DFT results

C$_{10}$H$_{10}$O$_{4}$Te$_{2}$ [P$\bar{1}$, No. 2], at p = 1 GPa by rVV10 (remark: doubtful) -> electron effective mass 1.61 m_e